{"compound": "Ca₃SeC₃", "space_group": "P-6m2", "method": "DFT-HSE06", "computed VBM–CBM gap [eV]": 2.0}
{"compound": "Zr2MoGe2", "space_group": "P4/mbm", "system": "(101) surface, 9.9 Å film", "method": "DFT (LDA)", "WF [eV]": 4.0}
{"compound": "CrPd₃Pt", "space_group": "Cm", "method": "PET-OMat-S (machine-learned potential)", "bulk modulus B [GPa]": 130}
{"compound": "TiMoGe4", "space_group": "C2/m", "system": "neutral Ge vacancy (next to 5 Ge, 3 Mo and 2 Ti), 36-atom cell", "method": "r²SCAN+SOC", "density of states within about 0.4 eV of the Fermi energy [states/eV per atom]": 0.460}
{"compound": "LuFe₄Ge₂", "space_group": "P4₂/mnm", "system": "(100) surface, 3.5 Å thin film", "method": "DFT-PBEsol", "mean nearest-neighbour distance [Å]": 2.292, "slab thickness between the outermost nuclei [Å]": 2.934, "minimum nearest-neighbour distance [Å]": 2.138}
{"compound": "Mg₂V₂O₇", "space_group": "P-1", "method": "PBEsol+DMFT", "largest long-lived d-shell local moment in the paramagnetic state [μB]": 0.075, "maximum instantaneous local moment of a d shell [μB]": 1.468}
{"compound": "Pd₆Ge₂As", "space_group": "P-62m", "method": "DFT-PBEsol", "atomic volume [Å^3/atom]": 15}
{"compound": "Ti₃Fe₂Pd", "system": "(110)-oriented film, around 8 Å in thickness, indices relative to the ordered structure's axes", "method": "AM05", "density of states within about 0.2 eV of the Fermi energy [states/eV per atom]": 0.801}
{"compound": "CaGa4O7", "space_group": "C2/c", "system": "C substituting for O (site 1 of 4), 1 in 14", "method": "LC-ωPBE", "computed widest band gap in the vicinity of the Fermi level [eV]": 8.152, "computed electronic gap between occupied and empty levels [eV]": 8.152, "total spin magnetic moment of the cell [μB]": 2, "maximum atom-resolved spin moment [μB]": 1.107}
{"compound": "MgZn₇S₇Se", "space_group": "P3m1", "system": "neutral Zn monovacancy (V_Zn) (site 2 of 7), simulation box of 48 atoms", "method": "r²SCAN+rVV10", "remark": "doubtful: the moment doesn't fit the electron count, so bands are partly filled on this k-mesh", "total spin magnetic moment of the cell [μB]": 0.934, "maximum atom-resolved spin moment [μB]": 0.197}
{"compound": "WMoSiGe3", "space_group": "Cm", "system": "(010) surface, 6.5 Å film", "method": "DFT-r2SCAN", "WF [eV]": 4.8}
{"compound": "YBi2Cu3O6", "space_group": "C2/m", "method": "DFT (LDA)", "remark": "doubtful: it includes the strain energy of another functional's geometry", "mixing enthalpy with respect to R-3m YCuO₂ and R-3m BiCuO₂ [meV per atom]": -11.55}
{"compound": "Ca₂SOCl₂", "space_group": "C2", "method": "rev-vdW-DF2", "remark": "doubtful: the cell and its end members may not have kept one structure", "mixing enthalpy with respect to C2/m CaOCl and C2/m CaSCl [meV per atom]": -43.03}
{"compound": "MgSc₂Ir", "space_group": "Fm-3m", "method": "DFT-r2SCAN", "unit-cell parameter a [Å]": 6.673}
{"compound": "half-Heusler MgCuSb", "system": "neutral interstitial Sb (Sbᵢ), 24-site supercell, all Δμ = 0 relative to the elemental phases", "method": "DFT-PBEsol", "remark": "doubtful: a label or description may not fit the structure that was computed", "formation enthalpy [eV]": 4.0}
{"compound": "Zr₆NbMoC₈", "space_group": "C2/m", "system": "neutral Nb on the Zr site (Nb_Zr) (site 3 of 3), simulation box of 48 atoms", "method": "DFT-r2SCAN", "average displacement of first-nearest-neighbor atoms away from the defect site [Å]": -0.070, "largest displacement magnitude among host-lattice atoms [Å]": 0.149}